Computed values

| Crystal | System | Functional | Remark | Change from spin-orbit coupling in the optical effective mass (undoped host with as many electrons in rigid bands) [%] |
|---|---|---|---|---|
| cubic diamond (Fd-3m) with 1.56% substitution of C by As (dopant density 2.8×10²¹ cm⁻³) | periodic neutral impurities, r2SCAN lattice of the undoped host | r2SCAN | the same calculation in HSE06 missed its lab check | 0.0 |